Cd₂Pb (Fm3̄m, No. 225) by PET-OMat-S (machine-learned potential) (remark: without LO-TO splitting) -> top optical phonon 60 cm⁻¹
ordered Hf₁.₅Ti₀.₅BiAs (P3m1, No. 156) by PET-OMAD-S (machine-learned potential) (remark: without LO-TO splitting) -> top optical phonon 278 cm⁻¹
ordered CuGaS₁.₅Te₀.₅ (C2, No. 5) by MACE-MPA-0 (machine-learned potential) (remark: without LO-TO splitting) -> top optical phonon 299 cm⁻¹
GdC₂ (C2/c, No. 15) by DFT-PBEsol (remark: without LO-TO splitting) -> top optical phonon 1669 cm⁻¹
Sn₃PtS₈ (P3̄m1, No. 164) by PET-MAD-S 1.6+D3(BJ) (machine-learned potential) (remark: without LO-TO splitting) -> top optical phonon 376 cm⁻¹
Ba2SrZr3O9 (Pmm2) by SevenNet-0 (machine-learned potential) (remark: without LO-TO splitting) -> top optical phonon 753 cm⁻¹
Ag₃AlB₈ (P6/mmm, No. 191) by PET-MAD-S 1.6 (machine-learned potential) (remark: without LO-TO splitting) -> top optical phonon 863 cm⁻¹
CeAu₂P₂ (I4/mmm, No. 139) by PET-OMat-S (machine-learned potential) (remark: without LO-TO splitting) -> top optical phonon 296 cm⁻¹
FeGaSi₂ (Cmcm, No. 63) by SevenNet-0 (machine-learned potential) (remark: without LO-TO splitting) -> top optical phonon 324 cm⁻¹
Li₅PO (P4/mmm, No. 123) by DFT-PBEsol (remark: without LO-TO splitting) -> top optical phonon 588 cm⁻¹
C₃H₆CrN₂O₆ (P2₁/m, No. 11), external pressure of 0.5 GPa by r2SCAN+rVV10 (remark: without LO-TO splitting) -> top optical phonon 3637 cm⁻¹
C₂H₁₂Ga₂N₂ (P2₁/c, No. 14), external pressure of 8 GPa by r2SCAN+D3(BJ) (remark: without LO-TO splitting) -> top optical phonon 3401 cm⁻¹
RhNiAl (P3m1, No. 156) by DFT-PBEsol (remark: without LO-TO splitting) -> top optical phonon 374 cm⁻¹
CdHg₂SSe₂ (Imm2, No. 44) by Stillinger-Weber (force field) (remark: without LO-TO splitting) -> top optical phonon 351 cm⁻¹
HgIn₄Sb₄Te (R3m, No. 160) by PET-OMat-S (machine-learned potential) (remark: without LO-TO splitting) -> top optical phonon 166 cm⁻¹
Ba₂ZnO₃ (P3̄m1, No. 164) by DFT-PBEsol (remark: without LO-TO splitting) -> top optical phonon 428 cm⁻¹
Cu4PtAl5 (P4/mmm) by EAM (force field) (remark: without LO-TO splitting) -> top optical phonon 297 cm⁻¹
HfTa (Pm3̄m, No. 221), (001) in-plane biaxial strain of -2.25% by DFT-HSE06 (remark: without LO-TO splitting) -> top optical phonon 134 cm⁻¹
ScNi₄Li (F4̄3m, No. 216) by SevenNet-l3i5 (machine-learned potential) (remark: without LO-TO splitting) -> top optical phonon 352 cm⁻¹
YbGa₂P₂ (P3̄m1, No. 164) by MACE-MPA-0 (machine-learned potential) (remark: without LO-TO splitting) -> top optical phonon 279 cm⁻¹
ZnLi₂SiTe₄ (I4̄2m, No. 121) by PET-OMat-S (machine-learned potential) (remark: without LO-TO splitting) -> top optical phonon 367 cm⁻¹
Rb2TlCl5 (I4mm) by DFT-PBEsol (remark: without LO-TO splitting) -> top optical phonon 284 cm⁻¹
MgSnBi₂ (P4/mmm, No. 123) by PET-OMat-S (machine-learned potential) (remark: without LO-TO splitting) -> top optical phonon 127 cm⁻¹
Rh7Zn (Fm-3m) by GFN1-xTB (tight binding) (remark: without LO-TO splitting) -> top optical phonon 219 cm⁻¹
C16H30Si2 (P-1), at 1.5 GPa by HSE06+D3(BJ) (remark: without LO-TO splitting) -> top optical phonon 3178 cm⁻¹
SrCaNI (R3m) by DFT-PBEsol (remark: without LO-TO splitting) -> top optical phonon 367 cm⁻¹
AgF₂H (R3̄m, No. 166), ε_biax = +2% in the (0001) plane, all other strains zero by DFT-PBEsol (remark: without LO-TO splitting) -> top optical phonon 1508 cm⁻¹
Ta₂RuGe₂ (P4/mbm, No. 127) by DFT-PBEsol (remark: without LO-TO splitting) -> top optical phonon 334 cm⁻¹
CoAg5Al (I4mm) by PET-OMat-S (machine-learned potential) (remark: without LO-TO splitting) -> top optical phonon 235 cm⁻¹
Ca₅Ag₄Al (P4/mmm, No. 123) by DFT-PBEsol (remark: without LO-TO splitting) -> top optical phonon 219 cm⁻¹
Y3In2N5 (Immm) by DFT-r2SCAN (remark: without LO-TO splitting) -> top optical phonon 587 cm⁻¹
Zn₅HgSSe₅ (R3, No. 146) by Stillinger-Weber (force field) (remark: without LO-TO splitting) -> top optical phonon 415 cm⁻¹